| compound | case | functional | computed bandgap energy [eV] |
|---|---|---|---|
| GeS | sheet | r2SCAN meta-GGA | 2.00 |